{"formula": "HfO₂(-111) (monoclinic, hydroxylated, 2.3 terminal OH nm⁻² + 2.3 bridging OH nm⁻²)", "case": "surface Hf atom (bonded to 6 O, and to O of the adsorbate; 1.9 Å below the adsorbate-free surface's top heavy atom) beside the adsorbed product of the step O-Hf(NEt2)3* + H2O → O-Hf(NEt2)2(OH)* + HNEt2 (earlier: Hf(NEt2)4 binds at O-H and loses NEt2 as HNEt2), adsorbate coverage of 0.76 per nm²", "xc": "PBEsol ΔSCF on r2SCAN+rVV10 geometries", "remark": "its lab check passed, but had no case like this; the product may have lower forms; less sure for a transition metal in a compound", "core-level Hf 4f7/2 binding-energy shift (relative to the substrate's own line) [eV]": -0.04}